DFT results

[PBEsol + dilute-defect thermodynamics] Ni5Al3 in Cmmm, 0.2 at.% Al excess, a < b (remark: the same calculation in r2SCAN missed its lab check on diffusion in compounds): effective activation energy for Ni vacancy-mediated diffusion along the a axis at 300 °C (formation + migration) = 2.24 eV, effective diffusion activation energy Ea at 300 °C, Ni self-interstitial mechanism, a direction, sum of formation and migration energies = 4.37 eV
[RPBE + dilute-defect thermodynamics] Al3Ni in Pnma, 0.2 at.% Ni-rich (remark: the same calculation in r2SCAN missed its lab check on diffusion in compounds; a lower path may exist): effective activation energy for Ni vacancy-mediated diffusion along the a axis at 300 °C (formation + migration) = 4.08 eV, Q_eff ∥ a (300 °C, Al antisite-vacancy pair, formation + migration) = 6.62 eV, Q_eff ∥ a (300 °C, Ni antisite-vacancy pair, formation + migration) = 1.88 eV
[r²SCAN + dilute-defect thermodynamics] NiSi in Pnma, 0.2 at.% Ni-rich (remark: this method missed its lab check on diffusion in compounds; a lower path may exist): sum of effective vacancy formation and migration energies for Ni vacancy diffusion along b at 300 °C = 4.34 eV, effective activation energy for diffusion along b via the Si antisite-vacancy pair at 300 °C (formation + migration) = 8.20 eV
[RPBE + dilute-defect thermodynamics] Ni2Si in Pnma, 0.2 at.% Ni-rich (remark: the same calculation in r2SCAN missed its lab check on diffusion in compounds): sum of effective vacancy formation and migration energies for Ni vacancy diffusion along b at 300 °C = 1.88 eV, sum of effective vacancy formation and migration energies for Si vacancy diffusion along b at 300 °C = 2.16 eV, effective activation energy for diffusion along b via the Ni antisite-vacancy pair at 300 °C (formation + migration) = 1.35 eV, effective activation energy for diffusion along b via the Si antisite-vacancy pair at 300 °C (formation + migration) = 4.99 eV, Ea^eff (Ni_i, b axis, 300 °C), formation + migration = 2.97 eV, Ea^eff (Si_i, b axis, 300 °C), formation + migration = 5.06 eV
[PBEsol + dilute-defect thermodynamics] NiSi2 in Fm-3m, 0.2 at.% Ni-rich (remark: the same calculation in r2SCAN missed its lab check on diffusion in compounds; which defect holds an off-stoichiometry is unsure): effective diffusion activation energy at 300 °C, Ni-site vacancy mechanism, E_f + Em = 3.63 eV, effective diffusion activation energy at 300 °C, Si-site vacancy mechanism, E_f + Em = 1.72 eV, Arrhenius activation energy of Ni antisite-vacancy pair diffusion at 300 °C, including defect formation and migration = 2.11 eV, effective activation energy for divacancy-mediated diffusion at 300 °C (formation + migration) = 3.28 eV, Ea = E_f + Em for diffusion by the Ni interstitial mechanism at 300 °C, effective value = 3.17 eV, Ea = E_f + Em for diffusion by the Si interstitial mechanism at 300 °C, effective value = 4.44 eV